With r2SCAN meta-GGA, we obtain for a hydrogen interstitial defect in tantalum diboride in P6/mmm (most stable site, H next to 2 B and 3 Ta) (remark: the real crystal is probably full of vacancies, unlike this ideal one) a shortest H-B interatomic distance of 1.78 angstrom, a shortest H-Ta interatomic distance of 1.82 angstrom and a separation of the hydrogen atom from the closest ideal H-neighboring boron lattice site of 1.65 angstrom.